Calculated properties

r²SCAN gives the C–Al complex (C_Si–Al_Si) in quartz (silicon(IV) oxide) (P3221, trigonal) (ground-state structure at each charge state q) (remark: not checked against measurements) an acceptor level (0/-) above Ev of 1.27 eV, a pressure coefficient of ε(0/-1) − EV of -103 meV/GPa and a pressure coefficient of the (0/-1) transition level relative to the conduction band, as depth below the CBM of 196 meV/GPa.

HSE06 on r²SCAN geometries predicts that an O atom (bonded to 4 In; 2.76 Å from the defect) at an O vacancy holding one H (charge -1; as H on metal; the missing O was bonded to 3 In; nearest metals In at 1.8 Å, In at 2.0 Å, In at 3.0 Å, In at 3.5 Å and Zn at 3.5 Å) in amorphous ternary oxide containing indium and zinc in a mole ratio of 2 to 1 (remark: such values missed their lab check; a learned potential made the glass; it may ionize in a larger cell; metals trap two of the electrons, and in HSE06 such forms are almost never as stable as charge +1; includes a lasting rearrangement of the glass) has a ¹⁷O quadrupole coupling constant (C_Q) of -1.77 MHz.

r²SCAN predicts that a free-standing 1.88 nm thick (001) film of IrSi (Pnma) (24 atomic layers, both faces Si-terminated and cut 0.89 Å above the next Ir layer, 300 K, current along [010]) (remark: not checked against measurements) has a width-normalised ballistic conductance for a chemical potential shift of -0.2 eV of 14.1 G₀/nm, a width-normalised ballistic conductance for a chemical potential shift of -0.1 eV of 14.2 G₀/nm, a width-normalised ballistic conductance for a chemical potential shift of +0.1 eV of 15.4 G₀/nm and a width-normalised ballistic conductance for a chemical potential shift of +0.2 eV of 15.7 G₀/nm.

DD-PBE0 on HSE06 geometries predicts that a Sn-for-Y substitution (Sn_Y) in C-type yttrium sesquioxide (charge -2, spin 1/2, on the Y site with 6 O at a mean 2.28 Å, about C3 symmetry, nucleus: Y with 6 O at 2.21 to 2.36 Å, 3.56 Å from the atom with the most spin, mean of 3 alike) (remark: this charge is never the stable one; the isotropic part lacks core polarization) has a ⁸⁹Y Fermi contact coupling a_iso of -5.37 MHz and an A_dip(⁸⁹Y) (A∥ = A_iso + 2A_dip) of -1.50 MHz.

collision-limit rate theory on r²SCAN-D4//ωB97X-D3(BJ) predicts that the vapor-phase conversion of Sc(C2H5)2Cl and Zn(C2H5)2 into Sc(C2H5)3 and Zn(C2H5)Cl by exchange of ligands (remark: not checked against measurements; no saddle was found, and the real rate may be far lower) has a log10 of an upper bound on the high-pressure-limit rate coefficient in cm³ molecule⁻¹ s⁻¹ at 100 °C of -20.5, a log10 of an upper bound on the high-pressure-limit rate coefficient in cm³ molecule⁻¹ s⁻¹ at 200 °C of -18.1, a log10 of an upper bound on the high-pressure-limit rate coefficient in cm³ molecule⁻¹ s⁻¹ at 300 °C of -16.5 and a log10 of an upper bound on the high-pressure-limit rate coefficient in cm³ molecule⁻¹ s⁻¹ at 400 °C of -15.3.

PBEsol on HSE06 geometries predicts that the Ga–Al complex (Ga_Zr–Al_Zr) in monoclinic zirconium(IV) oxide (P21/c, monoclinic) (charge -1, spin 1/2, about C1 symmetry, nucleus: Zr with 7 O at 2.03 to 2.29 Å, 2.23 Å from the atom with the most spin) (remark: this charge is never the stable one; the isotropic part lacks core polarization) has a Zr-91 spin-dipolar hyperfine constant A_dip (A∥ = A_iso + 2A_dip) of -0.58 MHz.

LAK on r²SCAN geometries gives an O atom (bonded to 3 In; to 4 In without the defect; 3.02 Å from the defect) at an O vacancy holding one H (charge -1; as H on metal; the missing O was bonded to 3 In; nearest metals In at 1.9 Å, In at 2.0 Å, In at 3.4 Å, In at 3.5 Å and Zn at 3.5 Å) in amorphous ternary oxide containing indium and zinc in a mole ratio of 5 to 1 (remark: such values missed their lab check; a learned potential made the glass; it may ionize in a larger cell; metals trap two of the electrons, and in HSE06 such forms are almost never as stable as charge +1) a ¹⁷O quadrupole coupling constant (C_Q) of 4.59 MHz.

r²SCAN on a learned potential's geometries predicts that a single C atom inserted into amorphous Ti35Si22N43 (average over structural realizations) (remark: a learned potential made the glass; too high, as those sites weren't relaxed in DFT) has a median energy of its other sites above the most stable of 2.65 eV.

PBEsol + Landauer transport gives Mn substituting for Ti at the (113) twin boundary in C54 TiSi2 (1.4 solute atoms per nm², with a the shortest axis and c the longest) (remark: the same calculation in r2SCAN missed its lab check on pure metals' clean boundaries; what a magnetic solute adds depends strongly on the functional; the functionals differ on the solute's moment; may not be converged; its magnetic state is unsure) an impurity-induced excess boundary resistance (resistance × area) of 0.24 fΩ m², a resistance-area product of 1.90 fΩ m², an average reflection probability R of 53.2 % and a Landauer conductance per unit cross-sectional area of 0.2807 ×10¹⁵ S/m².

transition-state theory on PBEsol gives a single Ti adatom at an A step (with a square microfacet) of Hf(0001) (remark: the same calculation in r2SCAN+rVV10 missed its lab check on barriers; only a scale, as the barrier is under 3 kT) a terrace diffusion hop rate per path at 25 °C of 9e+10 s⁻¹, a terrace diffusion hop rate per path at 100 °C of 1.7e+11 s⁻¹, a terrace diffusion hop rate per path at 250 °C of 3.3e+11 s⁻¹ and a terrace diffusion hop rate per path at 400 °C of 4.8e+11 s⁻¹.

r²SCAN+rVV10 gives one H2 molecule in glassy LaAlO3 (most favorable site in one cell, center to nearest glass atom 2.58 Å before insertion, shortest contact after insertion 2.27 Å for H–O, no thermal motion) (remark: a learned potential made the glass) a molecular Bader charge of -0.02 e, a molecular bond length of 0.758 angstrom, a largest atomic displacement u_max (glass atoms only) of 0.14 angstrom and a glass strain energy of 0.02 eV.

RPBE//rev-vdW-DF2 gives dissociation of adsorbed PF3 into PF2* and F* on Si-terminated Mo5Si3(110) an activation energy (Ea) relative to the adsorbed reactant state of 0.87 eV and an ETS − E(gas-phase reactant) of 0.26 eV.

r²SCAN predicts that the Hf interstitial (Hf_i) in cubic boron monoarsenide (in the lowest-energy configuration along its migration path) (remark: not checked against measurements) has a charge-state +2 relaxation volume, Fermi level pinned to the valence band edge of 27.9 Å^3 and a trace of the relaxation volume tensor for q = +2, EF at the CBM of 25.7 Å^3.

HSE06 on r²SCAN geometries predicts that an O atom (bonded to 3 In and 1 Zn at 1.87 to 2.23 Å) in amorphous In-Ga-Zn-O (In:Ga:Zn = 2:1:3) (quenched sample no. 5, free of defects) (remark: such values missed their lab check; a learned potential made the glass) has a ¹⁷O quadrupole coupling constant (C_Q) of 2.34 MHz.

DD-PBE0 on HSE06 geometries predicts that an Ag-for-Si substitution (Ag_Si) in 4H-carborundum (4H polytype, charge -1, spin 1, on the hexagonal site of Si, about C3v symmetry, nucleus: C with 4 Si at 1.88 to 1.89 Å, 2.91 Å from the atom with the most spin, mean of 3 alike) has an A_iso(¹³C) of 3.47 MHz, a b(¹³C) (where A∥ = a + 2b) of 1.12 MHz and an atomic spin population (Voronoi partitioning) of 0.019 electrons.

HSE06 ΔSCF on r²SCAN geometries predicts that a Ga atom (with a share of the trapped electrons; neighbours O at 1.85, 1.88 and 1.88 Å; nearest metal In at 2.54 Å; 2.83 Å from the defect) at an O vacancy holding one H (charge -1; as H on metal; the missing O was bonded to 3 In and 1 Ga; nearest metals Ga at 1.8 Å, In at 2.2 Å, In at 2.4 Å, In at 2.7 Å and Ga at 2.8 Å) in amorphous In-Ga oxide (In:Ga = 1:2) (remark: not checked against measurements; a learned potential made the glass; metals trap two of the electrons, and in HSE06 such forms are almost never as stable as charge +1; includes a lasting rearrangement of the glass; without the cell's charged background, about 0.2 eV higher per unit of positive charge) has a XPS chemical shift ΔEb of the Ga 2p level relative to its mean in the defect-free film of -0.70 eV.